Simulation summary

CdSnAsSb (Cc), +1% uniaxial strain along [001] by MACE-MPA-0 (machine-learned potential) → mean atomic volume 32.6 Å³ per atom
V2MnSn5Si (C2), +1.2% biaxial strain in the (001) plane by PBEsol+DMFT → long-time d-shell moment in the paramagnet (maximum over sites) 3.023 Bohr magnetons, maximum instantaneous local moment of a d shell 3.283 Bohr magnetons
Ni₃Ge (Fm3̄m) by SevenNet-l3i5 (machine-learned potential) → formation enthalpy -0.24 eV/atom; vs expt.: Ni3Ge (Pm-3m): formation enthalpy = -117 kJ/mol
Ge₂Si₇C (Imm2) by r2SCAN meta-GGA (remark: doubtful: the gap is so narrow that the bands may be crossed or inverted) → calculated E_g 0.12 eV
C₈H₂₀Cl₄Se₂Sn (P2₁/c) by r2SCAN+D3(BJ) → minimum distance from Se to its nearest neighbors 1.966 angstrom, distance from Se to its farthest first-shell neighbor 1.974 angstrom
RbSeO₄F (P1̄), on the lattice of RbSO4F by HSE06+BSE → binding energy E_b of the lowest-energy direct exciton 4.494 eV, energy of the first bright exciton 3.987 eV
ScCu₂GeP (I4mm) by MS-B86bl → DOS near E_F (about ±0.2 eV) 0.471 states/eV per atom
AgIn₃P₂Se₂ (P4̄m2) by MACE-MPA-0 (machine-learned potential) → elastic constant C44 21.12 GPa, Poisson's ratio ν_H in the Hill approximation 0.346, speed of sound (longitudinal, polycrystalline) 3.837 km s⁻¹, transverse sound velocity v_t of the polycrystalline aggregate 1.861 km s⁻¹, θ_D from the mean sound velocity 205.5 K
Pb₂ScBiO₆ (Fm3̄m) by DFT (PBEsol) → effective mass of electrons 0.41 m_0
Nb₃Al₂Mo₄ (P3̄m1), -3% uniaxial strain along [1-100] by PET-MAD-S 1.6 (machine-learned potential) → mean atomic volume 16.1 Å³ per atom
Sr₂NiTaO₆ (Fm3̄m) by TASK → net magnetic moment μ 0.10 μ_B/atom
K₂BaMnV₂O₈ (P3̄m1) by AM05+U → effective mass of electrons 2.19 m_0
Sr₂MgNbO₆ (C2/m) by r2SCAN meta-GGA → formation enthalpy -2.99 eV/atom
cotunnite HfO₂, +2% uniaxial strain along [010] by G0W0+BSE → reflectance R at λ = 589 nm 15.97 %, real part of the complex refractive index at 589 nm 2.332; vs expt.: unstrained HfO2 (phase not stated): refractive index = 1.95 (infrared)
Rb2GeClBr5 (I4mm), +0.8% biaxial strain in the (001) plane by PET-MAD-S 1.6 (machine-learned potential) → mean atomic volume 31.7 Å³ per atom
MnFeZrGe₂ (I4̄m2), +3% biaxial strain in the (110) plane by DFT (PBEsol) → mean atomic volume 15.4 Å³ per atom
AlS (P6₃/mmc) by HSE06+D3(BJ) → effective mass of electrons 0.51 m_0
MnSn₂ (I4/mcm) by DFT-LDA → formation enthalpy 0.00 eV/atom; vs expt.: formation enthalpy = -27.4 kJ/mol (tetragonal, 298 K)
D022 VAl3 (I4/mmm), +2% biaxial strain in the (110) plane, other dimensions held by TPSS → DOS near E_F (about ±0.2 eV) 0.247 states/eV per atom, mean magnitude of the group velocity on the Fermi surface 1.971 10⁵ m/s, E_strained − E_unstrained 11.53 meV/atom, mean in-plane stress σ_∥ (positive = tensile) 6.245 GPa
Ru₃Pt (Imm2), +4.5% shear strain between [100] and [010] by MS-PBEl → calculated E_g 0.00 eV
Zr₈Rh (I4/mmm) by HSE06 hybrid DFT → calculated E_g 0.00 eV
CsCaBiBr₆ (P3̄1m) by WC → harmonic average of the effective mass of holes over crystal directions 1.826 m_0
C3H5NO2 (P-1) by r2SCAN+D4 (remark: doubtful: it includes the strain energy of another functional's geometry) → formation enthalpy -0.50 eV/atom
Fe2P-type Pd₂Ge by r2SCAN-L → calculated E_g 0.00 eV